Calculated properties

Compound	Space group	System	Theory	Result
O4TaV	P21/c	-	MACE-MPA-0 (machine-learned potential)	minimum optical phonon frequency ω_min at the Γ point (imaginary modes negative) 73.10 1/cm
Mo6InAs	Pm-3	-	PET-OMAD-S (machine-learned potential)	G_Hill 117.2 GPa; polycrystalline Young's modulus (Hill) 301.4 GPa; single-crystal elastic constant C11 442.8 GPa; single-crystal elastic constant C12 129.6 GPa; single-crystal elastic constant C44 96.43 GPa
S4Se4Sn3Ti	C2/m	+1.2% uniaxial strain along [001]	r²SCAN	longest S–X distance (X = first-shell neighbor) 2.604 Å; average Poisson strain -0.288 %
Al7Rh3TiW	P312	-	PET-OMAD-S (machine-learned potential)	single-crystal elastic constant C44 55.36 GPa; Voigt-Reuss-Hill Poisson ratio ν_VRH 0.316; aggregate compressional wave velocity VP 5.700 km s⁻¹; transverse sound velocity vt of the polycrystalline aggregate 2.955 km s⁻¹; Debye temperature (elastic) 402.7 K